Relaxed structures from a DFT study of a Ga vacancy near the interface of SiO2 on the polar faces of GaN

They can include metastable forms and reference structures, such as a clean host or a free molecule. Learned potentials proposed many of the starting structures, and made any amorphous part.

A periodic cell (Ga78H6N75O73Si33, charge +3), relaxed in r2SCAN:
265
Lattice="11.4786 0 0 -0.4415 11.4701 0 0.483 -0.349 25.1699" pbc="T T T"
N 5.591 7.965 0.439
N 8.59 7.217 0.494
N 9.413 4.172 0.639
N 6.272 4.944 0.645
N 3.249 5.825 0.739
N 0.139 6.516 0.652
N 1.967 0.52 0.847
N 7.224 1.935 0.812
N 1.069 3.517 0.793
N 10.805 9.572 0.82
N 7.777 10.381 0.791
N 4.656 10.902 0.778
N 10.394 1.177 0.854
N 4.161 2.765 0.905
N 4.11 9.928 0.858
Ga 8.072 5.457 1.248
Ga 11.133 4.758 1.33
Ga 5.059 6.353 1.338
Ga 10.305 7.748 1.316
Ga 7.192 8.547 1.29
Ga 9.046 2.442 1.402
Ga 2.818 4.065 1.413
Ga 7.022 0.19 1.5
Ga 0.581 1.789 1.496
Ga 5.938 3.254 1.473
Ga 1.804 6.862 1.467
Ga 0.913 10.32 1.495
Ga 9.506 10.899 1.502
Ga 3.553 1.152 1.61
N 8.099 5.516 3.213
N 7.224 8.563 3.237
N 8.99 2.45 3.339
N 2.813 4.02 3.335
N 11.184 4.755 3.282
N 5.033 6.303 3.271
N 1.908 7.083 3.321
N 10.29 7.803 3.264
N 1.055 10.118 3.342
N 6.792 0.157 3.357
N 3.716 0.95 3.435
N 0.628 1.713 3.4
N 5.913 3.233 3.377
N 4.136 9.358 3.387
N 9.454 10.865 3.404
Ga 8.521 7.286 3.947
Ga 10.321 1.197 4.048
Ga 7.229 1.957 4.036
Ga 1.04 3.519 4.016
Ga 9.41 4.259 3.964
Ga 6.354 5.047 3.98
Ga 3.289 5.807 3.986
Ga 0.117 6.537 3.987
Ga 5.432 8.106 3.953
Ga 2.438 8.866 4
Ga 10.754 9.553 4.02
Ga 7.674 10.311 4.013
Ga 4.583 11.062 4.04
Ga 1.926 0.431 4.082
Ga 4.15 2.771 4.071
N 7.205 1.946 5.946
N 1.028 3.489 5.929
N 9.401 4.263 5.899
N 6.335 5.025 5.914
N 3.263 5.792 5.905
N 0.147 6.537 5.912
N 8.533 7.297 5.895
N 5.47 8.062 5.926
N 2.358 8.853 5.945
N 10.771 9.581 5.935
N 7.664 10.344 5.938
N 1.918 0.411 5.979
N 10.317 1.187 5.971
N 4.112 2.736 5.979
N 4.581 11.137 5.975
Ga 6.79 0.158 6.616
Ga 3.689 0.928 6.617
Ga 0.614 1.709 6.625
Ga 8.969 2.477 6.572
Ga 5.898 3.252 6.603
Ga 2.773 4.03 6.604
Ga 11.169 4.745 6.577
Ga 8.082 5.529 6.616
Ga 5.024 6.297 6.615
Ga 1.933 7.061 6.556
Ga 10.287 7.808 6.587
Ga 7.215 8.561 6.618
Ga 4.146 9.33 6.605
Ga 1.039 10.098 6.65
Ga 9.437 10.847 6.596
N 3.662 0.923 8.543
N 8.944 2.468 8.485
N 5.871 3.246 8.529
N 2.735 4.028 8.523
N 11.16 4.727 8.502
N 1.948 7.054 8.467
N 10.284 7.809 8.518
N 9.456 10.83 8.524
N 6.793 0.155 8.552
N 0.625 1.689 8.558
N 8.056 5.52 8.569
N 5.013 6.284 8.561
N 7.225 8.57 8.566
N 4.152 9.329 8.566
N 1.035 10.108 8.599
Ga 10.287 1.19 9.07
Ga 4.071 2.75 9.106
Ga 0.179 6.533 9.055
Ga 7.188 1.962 9.177
Ga 0.995 3.479 9.243
Ga 9.392 4.233 9.177
Ga 3.239 5.788 9.224
Ga 8.534 7.293 9.243
Ga 5.481 8.041 9.249
Ga 2.364 8.806 9.185
Ga 7.696 10.354 9.216
Ga 4.568 11.144 9.162
Ga 1.928 0.415 9.283
Ga 6.286 5.003 9.287
Ga 10.762 9.554 9.258
N 10.248 1.194 10.939
N 0.236 6.529 10.916
N 3.998 2.776 10.977
N 7.139 1.965 11.113
N 9.369 4.212 11.107
N 3.243 5.778 11.133
N 2.397 8.805 11.122
N 4.547 11.165 11.126
N 8.526 7.273 11.208
N 7.753 10.376 11.153
N 1.942 0.416 11.327
N 0.915 3.443 11.251
N 6.226 4.971 11.29
N 5.498 8.059 11.259
N 10.796 9.492 11.269
Ga 4.149 9.358 11.529
Ga 6.809 0.169 11.741
Ga 0.447 1.583 11.749
Ga 8.931 2.423 11.719
Ga 11.117 4.853 11.665
Ga 10.361 7.601 11.726
Ga 9.547 10.912 11.731
Ga 3.767 1.061 11.778
Ga 5.732 3.131 11.757
Ga 2.736 4.016 11.835
Ga 8.029 5.458 11.814
Ga 1.913 7.009 11.834
Ga 7.284 8.62 11.921
Ga 1.101 10.033 11.935
Ga 4.918 6.283 12.016
O 10.63 6.038 13.116
O 10.928 0.297 13.238
O 4.895 2.022 13.21
H 1.711 6.908 13.34
H 2.761 3.967 13.356
O 8.901 1.956 13.468
O 6.157 11.241 13.46
O 8.174 5.303 13.6
O 7.42 8.907 13.714
O 1.423 9.67 13.664
O 4.743 6.419 13.837
Si 9.786 0.898 14.302
Si 9.594 5.562 14.297
Si 7.043 10.316 14.431
Si 4.94 2.389 14.817
O 8.442 11.106 14.807
O 6.031 3.603 14.915
O 3.518 10.59 14.908
O 10.105 4.218 15.015
Si 2.331 9.465 14.961
O 3.066 8.031 15.084
Si 3.891 6.642 15.196
O 3.47 2.838 15.311
O 2.812 5.422 15.395
O 9.6 6.793 15.351
O 10.545 1.645 15.516
O 5.419 1.154 15.729
O 0.949 3.466 15.734
O 6.052 10.181 15.728
Si 4.693 11.041 15.935
Si 10.86 3.168 15.981
Si 2.477 3.943 15.955
O 7.36 5.743 16.105
Si 6.75 4.226 16.23
O 1.436 9.697 16.279
Si 8.477 6.876 16.495
O 4.771 6.721 16.604
O 8.075 8.443 16.696
O 7.853 3.176 16.777
O 10.335 9.894 16.785
O 5.596 4.361 17.368
Si 0.328 9.576 17.405
O 4.13 10.827 17.447
O 10.316 3.293 17.526
O 2.663 3.948 17.547
Si 8.892 9.614 17.465
O 7.958 10.913 17.723
Si 5.23 5.851 17.913
O 9.067 6.431 17.942
O 0.322 8.072 18.048
Si 8.794 3.116 18.103
O 0.696 10.687 18.554
O 6.549 6.341 18.782
Si 4.753 -0.087 18.94
O 8.577 1.73 18.924
Si 2.676 4.795 18.899
Si 7.882 0.281 19.011
O 4.005 5.725 18.968
O 1.371 5.754 19.03
O 9.301 9.174 18.991
O 6.293 0.357 19.127
O 8.322 4.278 19.146
Si 8.091 5.883 19.113
O 3.843 1.219 19.25
Si 0.876 7.257 19.325
O 2.167 8.099 19.839
Si 0.986 -0.192 20.047
O 2.708 3.649 20.037
O 3.93 10.152 19.978
O 1.457 1.34 20.247
Si 2.914 2.074 20.273
Si 9.285 10.037 20.35
O 7.89 10.905 20.395
O 8.584 6.512 20.53
O 11.209 7.156 20.495
O 10.484 11.106 20.522
Si 2.703 9.352 20.668
O 1.499 10.383 21.026
Si 9.793 7.316 21.231
O 9.383 8.877 21.464
O 3.651 2.048 21.729
O 5.701 0.414 21.988
O 3.143 8.758 22.133
Ga 6.07 10.411 22.51
Si 4.829 1.575 22.691
O 9.877 6.747 22.808
O 5.735 8.701 22.968
O 0.843 7.728 23.255
O 5.652 2.824 23.394
Si 2.227 8.502 23.425
O 8.487 4.195 23.468
O 11.19 4.477 23.524
O 2.367 5.259 23.494
O 7.298 6.403 23.503
O 1.338 0.886 23.617
O 9.971 2.105 23.591
O 4.961 6.14 23.552
O 7.32 11.031 23.638
Ga 0.666 5.969 23.786
O 8.308 8.58 23.82
O 9.973 10.577 23.808
O 4.017 0.739 23.912
Ga 6.747 4.27 23.889
Si 8.761 7.04 23.929
Si 6.009 7.409 23.888
Ga 11.057 0.782 24.048
Si 9.903 3.652 23.982
Si 2.563 0.105 24.243
O 2.048 9.944 24.168
Si 8.502 10.12 24.204
Si 3.512 6.02 24.255
O 3.067 7.608 24.569
H 1.554 3.139 24.938
H 7.715 1.529 24.959
H 11.261 9.324 24.97
H 4.693 2.383 25.055

A periodic cell (Ga78H6N75O73Si33, charge +3), relaxed in r2SCAN:
265
Lattice="11.4786 0 0 -0.4415 11.4701 0 0.483 -0.349 25.1699" pbc="T T T"
N 5.563 7.833 0.423
N 8.556 7.18 0.493
N 9.389 4.129 0.636
N 0.112 6.488 0.642
N 6.254 4.856 0.651
N 3.231 5.708 0.732
N 7.196 1.872 0.828
N 1.041 3.48 0.794
N 10.726 9.544 0.809
N 7.715 10.341 0.814
N 1.938 0.513 0.891
N 10.373 1.14 0.867
N 4.139 2.602 0.971
Ga 8.046 5.42 1.23
Ga 11.111 4.724 1.312
Ga 5.043 6.256 1.315
Ga 10.263 7.718 1.296
Ga 7.086 8.537 1.29
Ga 6.841 0.101 1.443
Ga 9.008 2.392 1.395
Ga 2.816 3.936 1.411
Ga 1.8 6.798 1.411
Ga 0.843 10.304 1.425
N 4.514 10.846 1.353
Ga 0.568 1.756 1.505
Ga 5.903 3.174 1.48
Ga 9.43 10.875 1.501
Ga 3.668 0.857 1.624
N 4.814 9.832 2.059
N 8.085 5.513 3.208
N 4.182 9.458 3.237
N 8.989 2.462 3.34
N 2.791 4.024 3.338
N 11.18 4.763 3.272
N 5.017 6.302 3.264
N 1.928 7.11 3.269
N 10.279 7.801 3.253
N 7.213 8.559 3.253
N 1.021 10.135 3.296
N 6.805 0.199 3.391
N 0.6 1.719 3.413
N 5.895 3.23 3.395
N 9.43 10.865 3.409
N 3.675 0.972 3.515
Ga 8.517 7.279 3.936
Ga 2.338 8.892 3.937
Ga 10.302 1.199 4.045
Ga 7.243 1.978 4.04
Ga 1.022 3.52 4.012
Ga 9.406 4.265 3.952
Ga 6.348 5.031 3.973
Ga 3.275 5.8 3.967
Ga 0.11 6.543 3.959
Ga 5.485 8.05 3.965
Ga 10.723 9.556 4.002
Ga 7.653 10.334 4.013
Ga 1.899 0.452 4.084
Ga 4.118 2.785 4.074
Ga 4.623 11.281 4.153
N 1.02 3.497 5.93
N 9.398 4.275 5.894
N 6.327 5.038 5.912
N 3.255 5.8 5.89
N 0.151 6.552 5.889
N 8.525 7.304 5.891
N 5.447 8.083 5.903
N 2.387 8.877 5.866
N 10.772 9.585 5.921
N 7.658 10.35 5.947
N 1.901 0.417 5.987
N 10.304 1.193 5.974
N 7.199 1.962 5.96
N 4.104 2.75 5.994
N 4.578 11.142 6.027
Ga 1.934 7.075 6.526
Ga 6.813 0.177 6.643
Ga 3.659 0.955 6.636
Ga 0.597 1.719 6.626
Ga 8.966 2.492 6.575
Ga 5.89 3.264 6.609
Ga 2.762 4.04 6.604
Ga 11.166 4.758 6.567
Ga 8.078 5.536 6.612
Ga 5.012 6.299 6.606
Ga 10.283 7.815 6.575
Ga 7.216 8.572 6.612
Ga 4.142 9.337 6.624
Ga 1.034 10.109 6.634
Ga 9.437 10.853 6.593
N 1.947 7.078 8.439
N 8.942 2.481 8.488
N 5.866 3.259 8.535
N 2.729 4.044 8.524
N 11.158 4.741 8.494
N 10.28 7.82 8.507
N 9.455 10.837 8.523
N 6.792 0.168 8.569
N 3.657 0.936 8.555
N 0.62 1.7 8.56
N 8.051 5.53 8.564
N 5.009 6.299 8.55
N 7.216 8.579 8.559
N 4.147 9.339 8.566
N 1.037 10.113 8.583
Ga 0.178 6.546 9.041
Ga 10.283 1.2 9.07
Ga 4.066 2.767 9.112
Ga 7.186 1.98 9.185
Ga 0.989 3.49 9.243
Ga 9.39 4.246 9.174
Ga 3.233 5.804 9.215
Ga 8.531 7.302 9.236
Ga 2.358 8.817 9.189
Ga 7.697 10.361 9.22
Ga 4.564 11.158 9.172
Ga 1.92 0.424 9.285
Ga 6.283 5.015 9.286
Ga 5.478 8.05 9.254
Ga 10.762 9.562 9.253
N 10.244 1.205 10.937
N 0.238 6.542 10.901
N 3.995 2.79 10.982
N 7.137 1.979 11.119
N 9.369 4.225 11.103
N 3.241 5.793 11.124
N 2.395 8.817 11.121
N 4.546 11.175 11.132
N 8.525 7.286 11.199
N 7.754 10.385 11.154
N 1.939 0.427 11.324
N 0.912 3.453 11.25
N 6.225 4.984 11.285
N 5.496 8.071 11.259
N 10.798 9.503 11.265
Ga 4.146 9.37 11.539
Ga 6.811 0.181 11.746
Ga 8.932 2.437 11.72
Ga 11.117 4.867 11.658
Ga 10.361 7.61 11.72
Ga 9.548 10.923 11.729
Ga 3.765 1.074 11.784
Ga 0.442 1.592 11.757
Ga 5.73 3.144 11.763
Ga 2.732 4.031 11.834
Ga 8.028 5.471 11.81
Ga 1.911 7.019 11.829
Ga 7.285 8.63 11.923
Ga 1.101 10.046 11.94
Ga 4.917 6.291 12.013
O 10.629 6.062 13.101
O 10.945 0.319 13.23
O 4.892 2.029 13.212
H 1.705 6.917 13.335
H 2.761 3.992 13.356
O 8.907 1.966 13.466
O 6.165 11.252 13.463
O 8.18 5.319 13.594
O 7.418 8.913 13.715
O 1.439 9.694 13.666
O 4.757 6.403 13.832
Si 9.798 0.911 14.299
Si 9.602 5.575 14.29
Si 7.053 10.325 14.434
Si 4.946 2.4 14.821
O 8.463 11.108 14.788
O 6.04 3.613 14.903
O 3.532 10.604 14.914
O 10.124 4.224 14.985
O 3.097 8.042 15.042
Si 2.352 9.473 14.959
Si 3.907 6.648 15.19
O 3.479 2.856 15.314
O 9.616 6.798 15.35
O 2.821 5.437 15.402
O 10.556 1.658 15.511
O 5.426 1.167 15.733
O 0.96 3.481 15.725
O 6.067 10.198 15.733
Si 4.705 11.054 15.946
Si 10.871 3.184 15.97
Si 2.485 3.958 15.963
O 7.37 5.759 16.093
Si 6.76 4.242 16.216
O 1.467 9.668 16.286
Si 8.492 6.885 16.495
O 4.785 6.74 16.596
O 8.096 8.452 16.693
O 7.866 3.195 16.758
O 10.374 9.866 16.783
O 5.603 4.377 17.352
Si 0.363 9.561 17.42
O 10.324 3.321 17.51
Si 8.926 9.612 17.466
O 4.141 10.831 17.455
O 2.66 3.959 17.555
O 8.004 10.921 17.701
Si 5.244 5.867 17.904
O 9.08 6.436 17.939
Si 8.802 3.133 18.088
O 0.374 8.067 18.086
O 0.728 10.688 18.55
O 6.563 6.355 18.771
O 8.589 1.744 18.894
Si 2.701 4.795 18.913
Si 4.786 -0.106 18.956
Si 7.92 0.282 18.994
O 4.021 5.74 18.958
O 9.335 9.172 18.99
O 6.327 0.335 19.113
O 8.326 4.288 19.135
O 1.395 5.745 19.077
Si 8.102 5.893 19.111
O 3.882 1.199 19.285
Si 0.898 7.248 19.373
O 2.179 8.078 19.93
Si 1.015 -0.18 20.04
O 2.776 3.644 20.045
O 3.958 10.117 19.976
O 1.469 1.36 20.214
Si 2.937 2.064 20.285
Si 9.315 10.043 20.35
O 7.95 10.935 20.364
O 8.587 6.516 20.531
O 11.21 7.141 20.519
O 10.527 11.096 20.53
Si 2.724 9.363 20.704
O 1.54 10.419 21.027
Si 9.791 7.319 21.245
O 9.393 8.882 21.467
O 3.624 2.013 21.763
O 5.638 0.323 21.995
O 3.152 8.829 22.201
Ga 5.91 10.313 22.634
Si 4.8 1.505 22.711
O 9.872 6.749 22.823
O 5.681 8.573 22.965
O 0.875 7.698 23.258
O 5.638 2.738 23.413
O 8.453 4.109 23.458
O 11.151 4.46 23.518
O 2.334 5.201 23.482
O 4.96 6.002 23.543
O 7.298 6.336 23.478
Si 2.257 8.457 23.481
O 1.317 0.744 23.62
O 9.991 2.067 23.58
O 7.202 10.969 23.691
Ga 0.642 5.94 23.773
O 8.248 8.543 23.817
O 9.877 10.553 23.813
O 4.001 0.655 23.93
Ga 6.719 4.192 23.892
Si 8.732 7.013 23.933
Si 5.989 7.297 23.894
Si 9.881 3.608 23.977
Ga 11.034 0.724 24.064
Si 3.508 5.908 24.247
Si 8.418 10.082 24.228
Si 2.554 0.04 24.305
O 2.077 9.852 24.33
O 3.095 7.512 24.589
H 1.531 3.098 24.939
H 7.671 1.492 24.973
H 11.163 9.299 24.96
H 4.674 2.215 25.124

A periodic cell (Ga78H6N75O73Si33, charge +2, net moment 1 μB), relaxed in r2SCAN:
265
Lattice="11.4786 0 0 -0.4415 11.4701 0 0.483 -0.349 25.1699" pbc="T T T"
N 8.593 7.18 0.506
N 5.582 7.903 0.456
N 9.405 4.141 0.666
N 6.262 4.901 0.679
N 0.138 6.498 0.672
N 1.056 3.486 0.819
N 3.23 5.788 0.778
N 10.789 9.545 0.843
N 7.754 10.343 0.808
N 4.604 11.231 0.773
N 1.943 0.483 0.871
N 10.376 1.148 0.889
N 7.222 1.899 0.853
N 4.141 2.712 0.96
Ga 11.124 4.731 1.343
Ga 8.058 5.428 1.26
Ga 10.291 7.723 1.33
Ga 7.154 8.521 1.296
Ga 9.025 2.408 1.429
Ga 2.813 4.008 1.441
Ga 5.051 6.318 1.362
Ga 6.93 0.122 1.501
Ga 0.578 1.753 1.516
Ga 5.921 3.21 1.494
Ga 1.796 6.817 1.507
Ga 0.887 10.3 1.525
Ga 9.469 10.87 1.518
Ga 3.624 1 1.601
N 8.087 5.498 3.232
N 11.173 4.741 3.301
N 5.02 6.286 3.298
N 10.278 7.784 3.283
N 7.21 8.545 3.252
N 6.786 0.142 3.386
N 0.611 1.697 3.424
N 8.98 2.436 3.369
N 5.9 3.213 3.406
N 2.797 4.006 3.365
N 1.896 7.067 3.354
N 4.122 9.359 3.376
N 1.035 10.103 3.371
N 9.44 10.845 3.425
N 3.693 0.935 3.468
Ga 5.411 8.104 3.947
Ga 7.217 1.932 4.047
Ga 1.027 3.501 4.029
Ga 9.398 4.243 3.975
Ga 6.34 5.026 3.991
Ga 3.279 5.787 4.003
Ga 0.104 6.522 4.004
Ga 8.504 7.271 3.954
Ga 2.434 8.861 4.002
Ga 10.738 9.536 4.034
Ga 7.655 10.3 4.021
Ga 4.569 11.054 4.045
Ga 1.921 0.423 4.094
Ga 10.308 1.177 4.059
Ga 4.13 2.741 4.076
N 1.017 3.477 5.947
N 9.393 4.252 5.916
N 6.326 5.013 5.931
N 3.253 5.779 5.926
N 0.137 6.525 5.932
N 8.522 7.285 5.909
N 5.457 8.053 5.935
N 1.906 0.399 5.999
N 10.306 1.174 5.988
N 7.196 1.935 5.965
N 4.101 2.725 5.996
N 2.35 8.842 5.957
N 10.76 9.567 5.952
N 7.655 10.33 5.955
N 4.572 11.125 5.996
Ga 6.78 0.146 6.622
Ga 3.679 0.916 6.623
Ga 0.603 1.695 6.633
Ga 8.959 2.465 6.578
Ga 5.887 3.239 6.608
Ga 2.765 4.017 6.612
Ga 11.16 4.732 6.586
Ga 8.073 5.517 6.622
Ga 5.016 6.288 6.618
Ga 1.925 7.052 6.561
Ga 10.275 7.796 6.596
Ga 7.203 8.549 6.62
Ga 4.138 9.321 6.609
Ga 9.426 10.833 6.603
Ga 1.03 10.086 6.655
N 8.939 2.461 8.495
N 5.864 3.238 8.54
N 2.727 4.02 8.536
N 11.153 4.719 8.515
N 1.943 7.047 8.477
N 10.276 7.801 8.531
N 9.45 10.821 8.535
N 6.787 0.147 8.564
N 3.656 0.914 8.556
N 0.617 1.681 8.571
N 8.049 5.512 8.579
N 5.006 6.276 8.571
N 7.218 8.561 8.574
N 4.145 9.32 8.579
N 1.028 10.099 8.61
Ga 10.28 1.182 9.074
Ga 4.064 2.741 9.11
Ga 0.174 6.525 9.057
Ga 7.182 1.955 9.179
Ga 0.989 3.47 9.249
Ga 9.385 4.226 9.182
Ga 3.233 5.78 9.228
Ga 8.526 7.285 9.246
Ga 2.357 8.799 9.189
Ga 7.69 10.345 9.218
Ga 4.562 11.136 9.166
Ga 1.921 0.407 9.286
Ga 6.28 4.995 9.289
Ga 5.475 8.034 9.251
Ga 10.756 9.547 9.263
N 10.243 1.19 10.944
N 0.235 6.526 10.918
N 3.994 2.772 10.983
N 7.137 1.962 11.118
N 9.366 4.21 11.115
N 3.239 5.773 11.142
N 2.392 8.8 11.13
N 4.545 11.159 11.136
N 8.522 7.268 11.212
N 7.752 10.37 11.157
N 1.938 0.413 11.332
N 0.91 3.437 11.261
N 6.224 4.967 11.296
N 5.496 8.055 11.265
N 10.793 9.489 11.281
Ga 4.144 9.352 11.531
Ga 6.808 0.165 11.739
Ga 8.929 2.42 11.721
Ga 11.114 4.85 11.665
Ga 10.358 7.598 11.726
Ga 9.545 10.909 11.733
Ga 3.763 1.056 11.779
Ga 0.442 1.577 11.761
Ga 5.73 3.127 11.758
Ga 2.732 4.01 11.839
Ga 8.025 5.454 11.818
Ga 1.909 7.005 11.837
Ga 7.282 8.616 11.921
Ga 1.1 10.032 11.938
Ga 4.917 6.279 12.015
O 10.628 6.05 13.111
O 10.947 0.314 13.239
O 4.9 2.029 13.215
H 1.705 6.913 13.344
H 2.756 3.957 13.361
O 8.912 1.967 13.475
O 6.18 11.257 13.464
O 8.175 5.312 13.606
O 7.428 8.909 13.714
O 1.429 9.695 13.672
O 4.759 6.422 13.836
Si 9.801 0.909 14.303
Si 9.598 5.572 14.294
Si 7.063 10.321 14.428
Si 4.955 2.406 14.817
O 8.469 11.105 14.794
O 6.037 3.63 14.905
O 3.539 10.61 14.896
O 10.126 4.226 14.992
Si 2.35 9.487 14.958
O 3.086 8.051 15.058
Si 3.901 6.659 15.188
O 3.488 2.856 15.32
O 9.615 6.801 15.35
O 2.818 5.442 15.381
O 10.556 1.657 15.52
O 5.444 1.173 15.724
O 0.965 3.475 15.716
O 6.071 10.19 15.722
Si 2.488 3.964 15.947
Si 4.717 11.058 15.926
Si 10.876 3.185 15.97
O 7.356 5.792 16.092
Si 6.758 4.269 16.212
O 1.473 9.709 16.287
Si 8.489 6.908 16.49
O 4.772 6.747 16.599
O 7.877 3.234 16.746
O 8.108 8.478 16.682
O 10.374 9.912 16.772
O 5.606 4.391 17.354
Si 0.359 9.593 17.412
O 4.157 10.837 17.433
O 10.333 3.337 17.51
O 2.663 3.985 17.537
Si 8.928 9.647 17.457
O 7.989 10.945 17.683
Si 5.239 5.879 17.907
O 9.072 6.459 17.935
Si 8.807 3.16 18.08
O 0.352 8.089 18.052
O 0.729 10.704 18.555
O 6.557 6.371 18.772
Si 4.788 -0.078 18.928
O 8.586 1.77 18.874
Si 2.685 4.821 18.895
Si 7.92 0.307 18.984
O 1.381 5.776 19.042
O 4.014 5.753 18.959
O 9.344 9.208 18.978
O 6.325 0.372 19.11
O 8.329 4.311 19.13
Si 8.098 5.916 19.111
O 3.872 1.232 19.211
Si 0.886 7.28 19.342
O 2.175 8.113 19.868
O 3.948 10.156 19.942
O 2.733 3.665 20.017
Si 1.029 -0.172 20.051
O 1.495 1.364 20.225
Si 2.955 2.09 20.244
Si 9.319 10.072 20.345
O 7.975 10.98 20.338
O 8.588 6.539 20.526
O 11.206 7.173 20.494
O 10.542 11.111 20.541
Si 2.739 9.374 20.673
O 1.551 10.418 21.03
Si 9.794 7.342 21.241
O 9.393 8.904 21.457
O 3.718 2.076 21.675
O 5.588 0.278 22.141
O 3.183 8.792 22.139
Si 4.798 1.559 22.725
O 9.881 6.751 22.808
O 5.743 8.503 22.914
Ga 5.832 10.287 22.874
O 0.891 7.687 23.233
O 5.664 2.781 23.411
Si 2.261 8.486 23.424
O 8.468 4.147 23.496
O 2.366 5.214 23.526
O 7.318 6.33 23.522
O 1.269 0.85 23.635
O 9.959 2.084 23.607
O 11.165 4.472 23.553
O 4.991 5.988 23.614
O 7.315 10.983 23.627
Ga 0.675 5.946 23.807
O 8.294 8.535 23.83
O 9.954 10.532 23.839
O 3.875 0.862 23.931
Ga 6.723 4.246 23.918
Si 8.764 7.002 23.943
Si 6.014 7.299 23.931
Si 9.888 3.627 24.01
Ga 11.005 0.744 24.087
O 2.021 9.929 24.148
Si 8.479 10.075 24.218
Si 2.501 0.091 24.268
Si 3.517 5.967 24.288
O 3.122 7.582 24.54
N 4.858 10.341 24.931
H 7.707 1.505 24.999
H 1.547 3.104 24.964
H 11.246 9.306 24.994
H 4.662 2.329 25.112
